melt-quenched amorphous GaGeTeS (atomic ratio Ga:Ge:Te:S = 13:37:12.5:37.5) was studied in a learned potential, where its ρ equals 4.108 g/cc, its atom density equals 38.711 atoms/nm³ and its MCN equals 3.133.
Within r²SCAN, melt-quenched amorphous WPN (atomic ratio W:P:N = 57:15:28) (remark: a learned potential made the glass) is found to have a ρ of 13.874 g/cc, an average coordination number Z of 8.867, an avg. bond length of 2.599 angstrom and an energy of formation of -0.024 eV per atom.